Computed values

SCAN0 run on monoclinic Ag2S4SiZn (Pc), +3% strain along [010], no Poisson relaxation finished: theoretical band gap = 3.79 eV [experimental value: unstrained Ag2S4SiZn (Pc): optical gap = 3.28 eV]
DFT-HSE06 run on K2NiF4-type Ca2GeO4, (100) plane strained biaxially by +1.5% finished: cell length c = 11.90 Å, D_calc = 4.318 g/cm^3, mean nearest-neighbour distance = 2.003 Å, minimum distance from Ca to its nearest neighbors = 2.312 Å, longest Ca–neighbour distance in the first coordination sphere = 2.653 Å, ε⊥ (normal to the (100) plane) = -0.928 % [experimental value: unstrained Ca2GeO4 (K2NiF4 type, I4/mmm): a = 3.7, c = 11.88 Å (298 K, X-ray powder diffraction), density = 4.42 g/cm³ (298 K, X-ray density, X-ray powder diffraction)]
DFT (LDA) run on rhombohedral Ag2Cl6Zr (R-3) finished: K0 = 33 GPa
SevenNet-0 (machine-learned potential) run on tetragonal BiO4Ta (P-4m2) finished: E_form = -1.99 eV atom⁻¹
DFT-HSE06 run on Sn3Mg2Se2Te3 (Immm), -1.5% biaxial strain in the (001) plane finished: theoretical Eg^dir = 0.663 eV, E(ε) − E(0) = 4.072 meV per atom, average in-plane normal stress (+ tensile, − compressive) = -1.581 GPa
WC run on hexagonal PbTe (P6_3/mmc), uniaxial strain ε = +2% along [0001] finished: E(ε) − E(0) = 1.731 meV per atom, longitudinal stress in uniaxial tension (+) or compression (−) = 0.888 GPa, median optical transition energy = 2.148 eV
r²SCAN+rVV10 run on CoTeI (P21/m) finished: a = 6.285 Å, b lattice parameter = 3.742 Å, cell length c = 6.657 Å, D_calc = 6.652 g/cm^3, mean nearest-neighbour distance = 2.555 Å, lattice parameter β (conventional cell) = 91.57 deg
SCAN+rVV10 run on rhombohedral O8Pd4Sr (R-3m), lattice fixed to that of SrNi4O8 (remark: doubtful: the cells may be in different spin or electronic states, so their differences needn't come from the stated change) finished: density of states within about 0.4 eV of the Fermi energy = 0.682 states/eV per atom